Computed values

| Compound | Case | Method | Remark | Adsorption energy (negative if bound) [eV] |
|---|---|---|---|---|
| SO2 adsorbed on bare Ge(100), with buckled dimers (p(2×2)) | coverage 0.78 per nm², intact | rev-vdW-DF2//r²SCAN+rVV10 | the same calculation in r2SCAN+rVV10 missed its lab check | -1.18 |
| HfCl4 adsorbed on α-quartz SiO2(0001) with 9.7 geminal silanols per nm² | coverage 0.70 per nm², intact | CCSD(T)-corrected RPA+rSE//r²SCAN+rVV10 | not checked against measurements | -1.15 |